Simulation summary

Within DFT (PBEsol), Zn8S5Te3 in P3m1 is found to have a formation energy of -0.60 eV/atom.
Within HSE06 hybrid DFT, K2TlInO4 in P2/m is found to have a calculated smallest direct gap of 2.736 eV.
β-sodium disulfide was studied in SOGGA11-X, where its calculated band gap equals 4.34 eV.
Ni2CuIn3 in P-3m1 was studied in HSE06 hybrid DFT, where its lowest optical phonon at the zone centre (negative if imaginary) equals 73.32 cm⁻¹.
Within DFT-LDA, Ta10SiGe in C2/m (remark: doubtful: it includes the strain energy of another functional's geometry) is found to have a formation energy of -0.12 eV/atom.
NiPdZn2As2 in P-4m2 (+1.5% uniaxial strain along [100]) was studied in BEEF-vdW, where its volume equals 17.1 Å³/atom.
PH2F3 in Cmcm (pressurized to 0.5 GPa) was studied in PBEsol+D3 (remark: without LO-TO splitting), where its highest zone-center phonon equals 2555 cm-1.
SrPtO3 in Cmcm was studied in DFT (PBEsol) (remark: doubtful), where its static dielectric constant equals 12.7.
InGa6P7 in Imm2 was studied in HSE06 hybrid DFT, where its calculated smallest direct gap equals 2.165 eV.
NiPtCuAl in Pmmm was studied in OFR2, where its density of states within about 0.2 eV of the Fermi level equals 0.278 states/eV per atom.
Within r2SCAN meta-GGA, KPN2 in Fd-3m (constrained to the RbPN2 lattice) (remark: without LO-TO splitting) is found to have a highest zone-center phonon of 1289 cm-1.
Within HSE06 hybrid DFT, NaLi2Zr3Rh3Sn3 in Imm2 (pressurized to 9 GPa) is found to have a longest distance from Na to its first shell of neighbours of 2.792 Å and a change in volume of -5.747 %.
FeMn2Pt2Ni4 in Immm was studied in MACE-MPA-0 (machine-learned potential) (remark: not the ground state), where its volume equals 12.8 Å³/atom.
Within AFQMC, CsKTe in F-43m is found to have a volume of 52.1 Å³/atom.
CoCrO3 in R-3 was studied in HSE06 hybrid DFT, where its volume equals 9.0 Å³/atom.
rhombohedral aluminum carbide in R-3m ((10-10) plane strained biaxially by -1%) was studied in DFT (PBEsol), where its calculated smallest direct gap equals 1.882 eV.